When La replacing Hf adjacent to Mg replacing Hf in polar orthorhombic HfO$_{2}$ (#29) (minimum-energy configuration at every charge state) is calculated with r²SCAN (remark: the pair may not be bound; not checked against measurements), the trap level E$_{t}$ − E$_{v}$ (−1/−3) is 0.93 eV, the pressure coefficient of the (-1/-3) charge transition level with respect to the valence band edge is 14 meV/GPa and the pressure coefficient of E$_{C}$ − ε(-1/-3) is -3 meV/GPa.
When B replacing Al adjacent to S replacing N in AlN (charge 0, spin 1/2, about Cs symmetry, nucleus: Al with 4 N at 1.87 to 1.93 Å, 3.09 Å from the atom with the most spin, mean of 2 alike) is calculated with DD-PBE0 on HSE06 geometries (remark: this charge is never the stable one), the spin density integrated over the atom's Voronoi cell is 0.013 electrons.
When aqueous [Hf(C6H8N3O2)(OH)3(H2O)] (capped octahedral, singlet, ligand bound by 1 amine N, 1 carboxyl O and 1 ring N, protonated at ring N; ligand, in any protonation state: L-histidinate) is calculated with ωB97M-V/SMD//B3LYP-D4 with no outer waters, the E$_{HOMO}$ is -8.924 eV, the energy of the lowest unoccupied molecular orbital (which may be diffuse) is 0.743 eV, the solvation energy ΔE$_{solv}$ in implicit solvent is -198.1 kJ mol⁻¹ and the dipole moment is 15.34 D.
When an O atom (bonded to 1 In and 2 Zn; 2.15 Å from the defect) at interstitial H (charge +1; as a hydroxyl; nearest metals Zn at 2.5 Å, In at 2.7 Å, Zn at 3.0 Å, Zn at 3.1 Å and Ga at 3.4 Å) in low-density amorphous structure of InGaZnO$_{4}$ at 5.24 grams per cubic centimetre is calculated with r²SCAN (remark: such values missed their lab check; a learned potential made the glass; includes a lasting rearrangement of the glass; the sign means little, as η is near 1), the C_Q(¹⁷O) is -2.41 MHz and the EFG tensor asymmetry is 0.99.
When K impurity in PtAl$_{2}$ (#225) (chemical-potential range limited by precipitation of the pure elements or by vacancies forming spontaneously, without other compounds as competing phases) is calculated with RPBE on r2SCAN geometries (remark: the same calculation in r2SCAN missed its lab check; this route is in doubt), the equilibrium activation energy for diffusion by the Al vacancy mechanism, relative to its most stable site (Pt-rich limit) is 0.81 eV and the Al-rich equilibrium activation enthalpy of diffusion via V_Al, with its most stable site as the zero of energy is 3.10 eV.
We ran harmonic transition-state theory on optB88-vdW//rev-vdW-DF2 on RuCl₄* dissociation to RuCl₃* + Cl* on Cl/Ru(0001) with an initial coverage of 5.9 Cl atoms/nm² (1.02 nm² cell) (remark: the same calculation in rev-vdW-DF2 missed its lab check on clean surfaces' barriers; an adsorbed state may be short-lived; the barrier may be too high, as the path starts above the reactants' lowest state; only an estimate, as no saddle converged; may be too fast, as any rise to the separated fragments isn't counted) and found that its 200 °C forward rate constant, log10(k/s⁻¹) is 6.7, its 300 °C forward rate constant, log10(k/s⁻¹) is 7.7 and its 400 °C forward rate constant, log10(k/s⁻¹) is 8.5.
We ran r²SCAN on NaCl (#225) (under uniaxial tension along [100], all other stress components relaxed) (remark: past the first instability in r2SCAN) and found that its lowest normal-mode frequency of a small supercell at tensile strain ε = 10.6% (centre-of-mass translations omitted, negative for an unstable mode) is -0.74 THz, its lowest normal-mode frequency of a small supercell at tensile strain ε = 11.2% (centre-of-mass translations omitted, negative for an unstable mode) is -1.04 THz and its lowest normal-mode frequency of a small supercell at tensile strain ε = 11.9% (centre-of-mass translations omitted, negative for an unstable mode) is -1.30 THz.
We ran r²SCAN on an O atom (bonded to 1 In, 1 Ga and 1 Zn; 3.85 Å from the defect) at an O vacancy (charge +2; the missing O was bonded to 1 In and 3 Ga; nearest metals Ga at 2.1 Å, Ga at 2.2 Å, Ga at 2.3 Å, In at 2.5 Å and Ga at 3.1 Å) in a-In–Ga–Zn–O with cation ratio In:Ga:Zn = 1:4:1 (remark: such values missed their lab check; a learned potential made the glass; includes a lasting rearrangement of the glass) and found that its C_Q(¹⁷O) is 5.18 MHz and its EFG tensor asymmetry is 0.48.
We ran transition-state theory with Eckart tunneling on ωB97M-V//ωB97X-D3(BJ) on the gas-phase protolysis MoO2BrI + HI → MoO2I2 + HBr (remark: this method missed its lab check on rates) and found that its log10 of the reaction efficiency k/k$_{coll}$ at 100 °C in the high-pressure limit is -13.1, its log10 of the reaction efficiency k/k$_{coll}$ at 200 °C in the high-pressure limit is -11.2, its log10 of the reaction efficiency k/k$_{coll}$ at 300 °C in the high-pressure limit is -10.0 and its log10 of the reaction efficiency k/k$_{coll}$ at 400 °C in the high-pressure limit is -9.1.
We ran ωB97M-V/SMD//B3LYP-D4 on the first transition state in the aqueous cleavage of the Si-Si bond of SiH2(SiH3)-SiH3 (a cluster model of silicon) by HF (2 further explicit waters, etchant at 1 mol/L, associative path; at this point: Si-F forms and 2 H transfers) and found that its Si–Si(leaving group) Wiberg bond index is 0.96, its central Si atomic charge (IAO) is 0.57 e, its leaving Si atom charge (IAO) is 0.31 e and its WBI(Si–F, forming) is 0.34.
We ran LAK on C on N's site in a stack of amorphous HfO2 between TiN(001) electrodes with 5.2 more O per nm² (in the electrode's outer plane at interface 1, at a site bonded to 1 Hf + 5 Ti, 8.6×10¹³ per cm²) (remark: one site in one model; not checked against measurements) and found that its energy of formation with respect to graphite and isolated N$_{2}$ molecules, with the Fermi level set by the electrode is 2.18 eV.
We ran r2SCAN+rVV10 on the band of the O-H stretch of weakly hydrogen-bonded OH bonded to Si (the lower in wavenumber of 2 such; 2 modes per cell) at the reacting site before the step O-H* + HfCp(NMe2)3 → O-Hf(C5H5)(NMe2)2* + HNMe2 on α-cristobalite SiO2(101) with 4.9 single silanols per nm² (1.6 nm² cell) (remark: not checked against measurements) and found that its out-of-plane IR intensity per cell is 36 km/mol.
We ran rev-vdW-DF2 on SiCl$_{4}$ adsorbed on Si-terminated PtSi(011) (b < a < c) precovered with 10.1 Pt nm⁻² (A = 1.58 nm²) and found that its closest Cl(ads)–Pt(surf) contact is 2.62 angstrom and its longest Cl–Si bond in the adsorbed species is 2.08 angstrom.
We ran r²SCAN on vacancy-assisted Be migration in NbSi$_{2}$ (#180) (on the Si sublattice, in a pair with one Si vacancy) (remark: not checked against measurements) and found that its solute–vacancy binding energy (positive = attractive) is -0.07 eV.
We ran optB88-vdW//rev-vdW-DF2 on the breakdown of the cyclopentadienyl complex Al(CH$_{3}$CH(CH$_{2}$)CH$_{3}$)2(Cp) into Al(CH$_{3}$CH(CH$_{2}$)CH$_{3}$)(Cp) and CH$_{3}$CH(CH$_{2}$)CH$_{3}$ (all adsorbed) on the aluminum/ruthenium-terminated (110) face of RuAl (remark: the same calculation in rev-vdW-DF2 missed its lab check; an adsorbate's ring lies on the surface, and has nearly left its metal; the barrier may be too low, as DFT didn't follow the whole path) and found that its activation barrier relative to the adsorbed reactant is 0.61 eV.
We ran r2SCAN+rVV10 on r2SCAN geometries on an added molybdenum atom in amorphous SiO$_{2}$ of low density (charge state +2, E$_{F}$ at midgap, averaged over the lowest-energy site of each cell) (remark: not checked against measurements; the glass is a bond-switching model) and found that its E$_{sol}$ vs. bulk Mo is 5.15 eV and its solution energy relative to an isolated Mo atom is -0.84 eV.
When CoAl (#221) ((110) equi-biaxial tensile straining with free Poisson relaxation perpendicular to the plane) is calculated with r²SCAN (remark: run without spin, though a magnetic state lies lower at the highest stress), the Co–Co distance for the most elongated neighbor pair under 0% biaxial strain is 2.820 angstrom, the Co–Co distance for the most elongated neighbor pair under 0.8% biaxial strain is 2.842 angstrom, the Co–Co distance for the most elongated neighbor pair under 2% biaxial strain is 2.876 angstrom, the Co–Co distance for the most elongated neighbor pair under 4% biaxial strain is 2.933 angstrom, the Co–Co distance for the most elongated neighbor pair under 6% biaxial strain is 2.989 angstrom and the Co–Co distance for the most elongated neighbor pair under 8% biaxial strain is 3.045 angstrom.
We ran HSE06 on Cu on Zn's site next to S on O's site in wurtzite ZnO (P63mc) (charge +1, spin 1, about Cs symmetry, nucleus: Cu with 3 O at 1.88 to 1.90 Å and 1 S at 2.24 Å, part of the defect and with the most spin) (remark: transition-metal guests' couplings missed their lab check; the orbital term is left out, and may be large) and found that its dipolar ⁶³Cu hyperfine coupling A$_{dip}$ (A∥ = A$_{iso}$ + 2A_dip) is -47.6 MHz.
We ran rev-vdW-DF2 on the reaction AlH3* + CuI* → AlH3I* + Cu* on Al/Cu-terminated θ-CuAl2(101) (remark: this method missed its lab check; further bonds break past the saddle) and found that its activation barrier with respect to the separately adsorbed reactants is 0.29 eV.
We ran RPBE on r2SCAN geometries on Na replacing Mo in Mo$_{2}$C (#60) (chemical-potential range limited by precipitation of the pure elements or by vacancies forming spontaneously, without other compounds as competing phases) (remark: not checked against measurements) and found that its heat of solution of bulk sodium at the Mo-rich limit is 2.68 eV and its heat of solution of bulk sodium at the C-rich limit is 2.41 eV.
When Tc replacing Ga in GaN (spin-1/2 center with charge +1, near-Cs symmetry) is calculated with HSE06, the total spin-up minus spin-down population of the Ga atoms is 0.06 electrons, the total spin-up minus spin-down population of the N atoms is 0.15 electrons and the total spin-up minus spin-down population of the Tc atoms is 0.79 electrons.
When amorphous indium zinc oxide (In:Zn = 1:2 in atomic ratio) with interstitial hydrogen (156-atom cell, configuration 6) is calculated with HSE06 (relaxed in HSE06) + transition-state theory with r2SCAN prefactors (remark: a learned potential made the glass; the activation energy is too high, to judge by measurements), the log10 of the defect diffusion coefficient in cm²/s for charge state +1 at 100 °C is -16.3, the log10 of the defect diffusion coefficient in cm²/s for charge state +1 at 200 °C is -13.0, the log10 of the defect diffusion coefficient in cm²/s for charge state +1 at 300 °C is -10.8 and the log10 of the defect diffusion coefficient in cm²/s for charge state +1 at 400 °C is -9.3.
We ran scalar-relativistic r2SCAN on an isolated neutral Lu–Ta atom pair (unrestricted formalism, lowest electronic state obtained) and found that its ⟨S²⟩(R = 0.4 Å) is 0.25, its ⟨S²⟩(R = 0.45 Å) is 1.03, its ⟨S²⟩(R = 0.5 Å) is 0.00, its ⟨S²⟩(R = 0.6 Å) is 0.97, its ⟨S²⟩(R = 0.7 Å) is 0.00 and its ⟨S²⟩(R = 0.8 Å) is 2.01.
We ran HSE06 on substitutional sulfur on the carbon site in the vicinity of the polar-face 4H-SiC/SiO$_{2}$ interface (in 4H-SiC, 1.2 Å from Si-face SiO$_{2}$/4H-SiC(0001) interface 1, site coordinated by 4 Si) (remark: one site in one model; a metastable level; this method missed its lab check) and found that its E(+1/0) − E$_{V}$, with E$_{V}$ of amorphous SiO$_{2}$ is 4.72 eV and its thermodynamic transition level (+1/0), energy below the conduction band minimum of amorphous SiO$_{2}$ is 2.75 eV.